Simulation summary

According to MACE-MPA-0 (machine-learned potential), In2 La2 Se5 Te1 Zn2 (Pm, monoclinic) has an isotropic shear modulus μ (Hill approximation) of 12.32 GPa, an E_VRH of 30.38 GPa, a highest Gamma-point phonon wavenumber of the calculated cell of 194.7 1/cm, an energy of mixing ΔE_mix (reference states: LaInZnTe3 and LaInZnSe3, both in space group P21/m) of 8.569 meV per atom, a ν (Hill average) of 0.233 and a longitudinal acoustic velocity (polycrystalline average) of 2.664 km s⁻¹.

At the DFT (r2SCAN) level, the neutral hafnium vacancy (VHf) (site 3 of 4) in Hf4 S7 Se3 Sn1 (P3m1, trigonal) (45-atom supercell, referenced to the pure elements) (remark: doubtful: it includes the strain energy of another functional's geometry) shows a formation energy E_f of 7.76 eV.

At the GAM level, Pb1 S1 Se1 Sn1 (Pm, monoclinic) shows a theoretical minimum direct energy gap of 1.063 eV.

At the MS-PBEl level, CuNiAl4Ru4 (P4/m) shows a ΔH_f of -0.50 eV/atom.

According to DFT (r2SCAN), the neutral molybdenum vacancy (VMo) in Mo1 Ru3 Ti4 (P4/mmm, tetragonal) (32-atom supercell) has a density of electronic states g(E) within roughly 0.4 eV on either side of the Fermi level of 0.514 states/eV per atom.

At the HISS level, a (010)-oriented Hg1 S2 Zn1 surface (Cm, monoclinic) (9.8 Å thin film) shows an electron affinity of 4.12 eV.

According to DFT (r2SCAN), the neutral silver vacancy (VAg) (site 4 of 7) in Ag12 Au1 Sn3 (Amm2, orthorhombic) (32-atom supercell, referenced to the pure elements) has a formation energy E_f of 0.44 eV.

At the DFT (r2SCAN) level, the neutral arsenic vacancy (VAs) (site 4 of 5) in Al2 As5 Ga5 Sb2 (Cm, monoclinic) (42-atom supercell) shows a mean radial displacement of the defect's first coordination shell (positive outward) of -0.218 Å and a largest displacement magnitude among host-lattice atoms of 0.561 Å.

According to DFT (LDA), CaAuBi2 (P4/nmm) (remark: doubtful: it includes the strain energy of another functional's geometry) has a ΔH_f of -0.50 eV/atom.

At the optB88-vdW level, Ag1 Au3 Sn1 (C2/c, monoclinic) (remark: doubtful: it includes the strain energy of another functional's geometry) shows a ΔH_f of -0.01 eV/atom.

At the DFT-PBEsol level, the (010) surface of AgInHfS3 (Cmcm) (15.0 Å film) shows a nearest-neighbor distance averaged over all atoms of 2.498 Å, a film thickness measured between the outermost atomic centers of 12.91 Å and a closest atom–atom distance of 2.367 Å.

According to DFT (LDA), the (110) surface of Ta3In (P4/mmm) (12.1 Å film) (remark: doubtful: it includes the strain energy of another functional's geometry) has a surface energy γ of 2.22 J/m^2.